First-principles data

- Al₂C₃N₃Ti₈ (P3̄m1), Ga substitutional on Al, 12.5% Ga doping: DFT (LDA) N(E) within ~0.4 eV of E_F 0.330 states/eV per atom
- Cu₁₂Ni₃Pt (Im3̄m): DFT (LDA) N(E) within ~0.4 eV of E_F 0.680 states/eV per atom
- RuCo2Ag (P3m1): DFT-PBEsol N(E) within ~0.4 eV of E_F 1.027 states/eV per atom, DOS spin polarization near E_F -13.31 %, largest atomic spin magnetic moment 1.717 Bohr magnetons
- GaGe₂Pd₈ (Immm): DFT-PBEsol N(E) within ~0.4 eV of E_F 0.361 states/eV per atom
- BaSr3Ta4Ir4 (I4mm): DFT-r2SCAN N(E) within ~0.4 eV of E_F 0.752 states/eV per atom, enthalpy of mixing ΔH_mix from the P4/nmm end members SrTaIr and BaTaIr 4.085 meV per atom
- Fe₃SnTa₂ (P6₃/mmc), neutral vacant Ta site, supercell of 36 atoms: rVV10 N(E) within ~0.4 eV of E_F 0.932 states/eV per atom, DOS spin polarization near E_F 6.75 %, total spin magnetic moment of the cell 28.54 Bohr magnetons, largest atomic spin magnetic moment 1.728 Bohr magnetons
- Y5Ge3 (P63/mcm): DFT (LDA) N(E) within ~0.4 eV of E_F 0.674 states/eV per atom
- GaPt₆Ti (P4/mmm): DFT-r2SCAN N(E) within ~0.4 eV of E_F 0.466 states/eV per atom